Crystal & Space group & Theory & Calculated lowest direct band-gap energy E_dir [eV] \\
\hline
As2 Ga3 P1 & P3m1 & HSEsol & 1.288 \\